the aqueous conversion of [TaOF2(OH)2(H2O)]⁻ (distorted octahedral, singlet) to [TaF2(OH)4]⁻ (octahedral, singlet), balanced by liquid water
functional: LC-ωPBE-D3(BJ)/SMD//B3LYP-D4 with no outer waters
remark: not checked against measurements
Gibbs energy change under standard-state conditions at 25 °C: -2.5 kJ/mol

V_N near the SiO2/Al0.25Ga0.75N interface on the polar faces of Al0.25Ga0.75N, 0.7 Å into the Al0.25Ga0.75N from interface 2, the N face, (000-1), of Al0.25Ga0.75N against SiO2, at a site bonded to 1 Al + 2 Ga + 1 Si
functional: DFT-HSE06
remark: one site in one model; the defect moves or rebonds away from this site; this method missed its lab check
defect transition level (+1/0) above EV of Al0.25Ga0.75N: 3.68 eV
CTL (+1/0) depth below the Al0.25Ga0.75N CBM: 0.04 eV
(+1/0) charge transition level above the VBM of amorphous SiO2: 4.56 eV
conduction band minimum of amorphous SiO2 minus the (+1/0) charge transition level: 2.92 eV

wurtzite AlN in P63mc, Be on Al's site next to Mg on Al's site, charge 0, spin 1, about C1 symmetry
functional: r²SCAN on HSE06 geometries
summed spin population Σρ(Al): 0.01 electrons
summed spin population Σρ(Be): 0.00 electrons
summed spin population Σρ(Mg): 0.03 electrons
summed spin population Σρ(N): 1.96 electrons

bare (110) face of W, one impact of a neutral 5 eV H atom, at normal incidence, lateral offsets 0.87 Å from W at the top and 0.84 Å from W 2.1 Å down from the top, surface at 0 K, at F_max on the projectile
functional: RPBE on r²SCAN geometries
remark: not checked against measurements; one trajectory, not a mean; leaves out the loss to the electrons, which may be larger
potential energy referenced to the undisturbed surface and a distant projectile: 1.66 eV

baddeleyite-type HfO2, vacancy on the oxygen sublattice neighboring a carbon substitutional on oxygen, first O site 4-coordinate by Hf, mean 2.20 Å, second O site 3-coordinate by Hf, mean 2.08 Å, spin-only moments 0 μB (charge +2) and 1 μB (charge +1), charge +1 in a higher-lying local minimum
functional: DFT-r2SCAN
remark: it has rearranged away from the named sites; one charge is never the lowest (negative U); one vibration describes it poorly; the host also self-traps holes; such values missed their lab check
PL band width W(0 K) for hole capture by the +1 state: 0.48 eV

Si_Hf defect near the interface between amorphous HfO2 and the amorphous SiO2 beneath it, 7-coordinated site (all O) in amorphous HfO2, 0.3 Å away from interface 2
functional: DFT-r2SCAN
remark: one site in one model; shallow levels aren't counted
stable charge state q at EF = EV (amorphous HfO2): 2 e
stable charge state with the Fermi level at the conduction band minimum of a-HfO2: -2 e

theta-Al2O3, vacancy on the aluminum sublattice neighboring a magnesium substitutional on aluminum, charge -1, spin 3/2, on the Al site with 4 O at a mean 1.77 Å and the Al site with 6 O at a mean 1.93 Å, about Cs symmetry, nucleus: O with 3 Al at 1.89 to 1.91 Å and 1 O at 2.17 Å, 5.57 Å from the atom with the most spin
functional: r²SCAN on HSE06 geometries
remark: the ground state is unsure
CQ(¹⁷O): -7.70 MHz
Voronoi spin population of the atom: 0.515 electrons

S-substituted BAs (F-43m, 1.56% S occupancy on the As site, 5.7×10²⁰ cm⁻³), periodically doped with neutral impurities, r2SCAN cell parameters from before doping, excluding SOC
functional: DFT-r2SCAN
remark: the same calculation in HSE06 missed its lab check
optical effective mass m*_opt from rigidly filling the undoped host's conduction band with as many electrons: 0.330 mₑ
unscreened plasma energy Ep for an equal density of conduction electrons in the frozen band structure of the undoped crystal: 1.54 eV

bare anatase TiO2(101), C atom (bonded to H and 2 C; one of 6 alike) of intact adsorbed MgCp2, coverage 0.86 per nm²
functional: PBEsol ΔSCF on r²SCAN+rVV10 geometries
remark: its lab check passed, but had no case like this; partly dissociated, with a bond stretched by over 18%
C 1s binding energy (referenced to the vacuum level of the adsorbate-free surface, calibrated to one measured line): 288.86 eV

6-layer stack of BN in Ab Bc Ab Ca Bc Ca stacking, stacking listed bottom to top, anions in uppercase
functional: r²SCAN+rVV10
a (constrained to the monolayer lattice constant aML): 2.498 Å
potential step ΔV (upper minus lower vacuum): -134.2 mV
2D electric polarization along the upward surface normal: -1.188 pC/m

clean RuAl(110) surface, ordered monolayer of the thiol C4H10S (R-SH → RS* + ½ H2, R = butyl), molecular coverage 3.19 nm⁻², 2 per periodic cell
functional: optB88-vdW on rev-vdW-DF2 geometries
remark: this kind of calculation missed its lab check; r2SCAN+rVV10's magnetism here may be an artefact; such changes were mostly too negative; noisy by about 0.05 eV
coating-induced work function change: -1.13 eV

gaseous Si(OH)(OEt)2, name: diethoxo(hydroxo)silicon
functional: binary-encounter-Bethe (BEB) theory on G0W0 levels//ωB97X-D3(BJ)
remark: not checked against measurements
Maxwellian-averaged ionization rate coefficient at an electron temperature of 2 eV: 4.4e-16 m³/s
Maxwellian-averaged ionization rate coefficient at an electron temperature of 3 eV: 3.5e-15 m³/s
Maxwellian-averaged ionization rate coefficient at an electron temperature of 5 eV: 2.3e-14 m³/s
Maxwellian-averaged ionization rate coefficient at an electron temperature of 10 eV: 1.3e-13 m³/s

amorphous In2O3, reaction In-O + NH3 → In-NH2 + H-O of one molecule with one In-O bond, at one 2.21 Å bond picked for a low transition state, with the attacked In bonded to 5 O, and the leaving O to 4 In at angles of 86°, 94° and 146° to the bond
functional: PBE0-D3(BJ) on r²SCAN+rVV10 geometries
remark: barely checked against measurements; a learned potential made the glass; other bonds change too; probably about 0.2 eV too low, to judge by coupled cluster on molecules; the search is unsure in glasses with a metal; counted from a lower form of the glass
transition-state energy relative to the gas-phase molecule and pristine glass: 0.47 eV

Ca+Ti co-substituted Al0.67Sc0.33N in the zinc blende structure (cation site fractions: Ca 2.08%, Ti 2.08%), fully relaxed, single Al30Sc16TiCaN48 SQS
functional: r²SCAN+rVV10
effective coordination number (ECN) of Ti: 4.0
average first-shell bond length of Ti: 1.930 Å
effective coordination number (ECN) of N: 3.8
average first-shell bond length of N: 1.955 Å

glassy Ga2O3, Ga atom (bonded to 6 O; 3.01 Å from the defect) at an O vacancy holding one H (charge -1; as H on metal; the missing O was bonded to 3 Ga; nearest metals Ga at 1.9 Å, Ga at 2.0 Å, Ga at 2.2 Å, Ga at 3.0 Å and Ga at 3.2 Å)
functional: DFT-r2SCAN
remark: such values missed their lab check; a learned potential made the glass; metals trap two of the electrons
C_Q (e²qQ/h) of ⁷¹Ga: 14.1 MHz
electric field gradient asymmetry parameter: 0.43

α-cristobalite SiO2(101) at a single-silanol coverage of 4.9 groups/nm², etch step (*O)SiF3 + HCOOH(g) → *OH + SiF3(OCHO)(g) (HCOOH breaking the last Si-O back bond; once the site has reacted with 2 HF), cell area 1.63 nm²
functional: r²SCAN+rVV10
HOMO level of the slab before the etch step (E_vac = 0): -8.26 eV
energy of the lowest unoccupied state of the initial slab, referenced to vacuum: -1.62 eV
highest occupied energy level of the slab relative to vacuum after the reaction step and removal of any gaseous product: -7.94 eV
bottom of the slab's unoccupied states relative to vacuum at the end of the step, with any evolved gas removed: -1.46 eV

orthorhombic Ta3N5, silver substitutional on tantalum, 8f Wyckoff site, 6 N neighbours, mean distance 2.09 Å
functional: DD-RSH-CAM
remark: a further charge may be stable
lower limit of the stable charge states: -4 e

perovskite BaTiO3 with 1 Bi and 1 Li both substituting for Ba per 8 formula units, lowest-energy configuration located, stress-free, space-group symmetry P4mm, apc ≤ bpc ≤ cpc, clamped single domain at 0 K
functional: r²SCAN+rVV10 with PBEsol's Born charges and ε∞
remark: this method missed its lab check; the cell is polar, so this may be a frozen ferroelectric's response
average static dielectric constant: 109
static relative permittivity along the a axis: 155
total (electronic + ionic) dielectric constant along b: 155
static dielectric constant along c: 17.4

diffusion of the pair of substitutional Ta and a vacancy on Al sites along the Σ5 (310)[001] symmetric tilt grain boundary in L12 Al3Sc
functional: DFT-PBEsol
remark: not checked against measurements
Em along [001]: 2.01 eV
Em along [1-30]: 3.69 eV
lowest-direction migration energy relative to bulk: 0.52 eV
migration barrier in the easiest direction minus the bulk's, plus the segregation energy: -1.91 eV

Zn_Si defect near the interface between amorphous SiO2 and the amorphous InGaZnO4 beneath it, 1.0 Å into the amorphous SiO2 from interface 1, at a site bonded to 4 O, Fermi level at the VBM of amorphous InGaZnO4, against hcp Zn and Si
functional: DFT-HSE06
remark: one site in one model; not converged with the cell's size; a hybrid's energy for a metal is a doubtful reference; not checked against measurements
defect formation energy in charge state 0: 9.35 eV
defect formation energy in charge state -2: 11.18 eV

zinc-blende GaAs in F-43m, Cr on Ga's site, charge -1, spin 2, about Cs symmetry, nucleus: Ga with 4 As at 2.43 to 2.47 Å, 3.99 Å from the atom with the most spin, mean of 2 alike
functional: DD-PBE0 on HSE06 geometries
remark: the isotropic part lacks core polarization
Fermi contact term for ⁶⁹Ga: 37.7 MHz
⁶⁹Ga anisotropic hyperfine parameter b (A∥ = a + 2b): 0.59 MHz

amorphous Ga-Zn oxide (Ga:Zn = 5:1), defect-free, quenched sample 7
functional: HSE06 ΔSCF on r²SCAN geometries
remark: such values missed their lab check; a learned potential made the glass
shift of the average ΔBE (O 1s − Ga 2p) from its value in crystalline β-Ga2O3: -0.01 eV
Δ(ΔBE) vs. crystalline ZnO (mean O 1s BE minus mean Zn 2p BE): 0.01 eV

aq. reaction producing SiHF(GeH3)2 + H2O from HF + SiH(OH)(GeH3)2, 1 M undissociated species in pure water, implicit solvent only
functional: r²SCAN-D4/SMD//B3LYP-D4
remark: checked against only a few measurements; the continuum hydrates HF too weakly
Gibbs free energy change for the reaction at 25 °C: -32.7 kJ/mol

gas-phase protolysis WHCp2(OH) + H2O → WCp2(OH)2 + H2
functional: ωB97M-V//ωB97X-D3(BJ)
remark: this method missed its lab check on activation energies
enthalpic barrier at 298 K from infinitely separated reactants along the singlet reaction path: 185.3 kJ/mol